formula & space group & system & method & remark & result \\
\hline
VCr$_{3}$Al$_{2}$ & P$\bar{3}$m1 & - & r2SCAN meta-GGA & - & volumetric mass density 5.17 g/cc; decomposition energy (negative if stable) 6 meV/atom; cohesive energy 3.90 eV per atom; DOS(E$_{F}$) 0.29 per eV per atom \\
BaZn4O5 & Pmn21 & - & r2SCAN meta-GGA & - & V/N 13.6 Å³ per atom \\
Y$_{2}$TaTe$_{5}$ & P$\bar{1}$ & - & r²SCAN+rVV10 & the magnetic order is undecided & total magnetic moment per atom 0.04 μB per atom \\
D019 Fe3Sn & P63/mmc & - & r²SCAN with spin-orbit coupling, self-consistent & - & MCA constant K from self-consistent r2SCAN calculations 1.27 MJ/m³; self-consistent r2SCAN magnetic anisotropy energy per magnetic atom 0.149 meV \\
CaSnO$_{2}$ & P2$_{1}$/c & spin-unpolarized & r2SCAN meta-GGA & - & E$_{f}$ -2.31 eV per atom \\
NaMn$_{3}$AlO$_{8}$ & R$\bar{3}$m & - & HSE06 hybrid DFT & - & total magnetic moment per atom 0.00 μB per atom \\
NiV2O5 & C2/c & - & r²SCAN+U & - & V/N 10.1 Å³ per atom \\
Ag4WO5 & Cmcm & - & HSE06 hybrid DFT & - & E$_{f}$ -0.82 eV per atom \\